DFT results

crystal & case & theory & remark & nuclear quadrupole coupling constant C_Q of ¹⁷O [MHz] \\
\hline
a-InGaZnO4 (cooling rate 3 K/ps) & O atom (bonded to 2 Ga and 1 Zn; 2.99 Å from the defect) at an O vacancy (charge 0; the missing O was bonded to 1 Ga and 2 Zn; nearest metals Zn at 1.5 Å, Ga at 1.7 Å, Zn at 1.9 Å, Zn at 3.2 Å and Zn at 3.5 Å) & HSE06 on r2SCAN geometries & such values missed their lab check; a learned potential made the glass & 4.88 \\
non-crystalline In–Ga–Zn oxide with [In]:[Ga]:[Zn] = 1:2:1 & O atom (bonded to 2 In, 1 Ga and 1 Zn; to 2 In and 1 Ga without the defect; 3.14 Å from the defect) at interstitial H (charge -1; as H on metal; nearest metals Zn at 1.6 Å, Ga at 1.8 Å, In at 3.1 Å, Ga at 3.2 Å and Ga at 3.2 Å) & HSE06 on r2SCAN geometries & such values missed their lab check; a learned potential made the glass; usually not the lowest form at this charge; the sign means little, as η is near 1 & -3.50 \\